C₃₆H₂₀Fe₄O₁₂P₂S₂ (P1̄); r²SCAN+rVV10; hull distance 331 meV atom⁻¹; cohesive energy 5.42 eV atom⁻¹; crystal density 1.77 g/cc
C1 Co1 Ga1 La2 (P4/mmm); r2SCAN meta-GGA; V/N 21.4 Å^3/atom
La2 Pm1 Rb3 Se6 (C2/m); r²SCAN+rVV10 shifted to the HSE06 gap; refractive index along c* at a wavelength of 589 nm 2.28; refractive index for 589 nm light polarised parallel to the b-axis 2.44; RI at 589 nm (along a) 2.44
Ag3 In1 Te4 Zr1 (P4̄3m); r²SCAN+rVV10 shifted to the HSE06 gap; refractive index extrapolated to infinite wavelength 2.90; ion-clamped dielectric constant 8.42; refractive index at 589 nm 3.69; direct absorption onset at α = 1 μm⁻¹ 1.95 eV; theoretical offset of the absorption onset above the band gap 0.02 eV; direct absorption onset at α = 10 μm⁻¹ 2.23 eV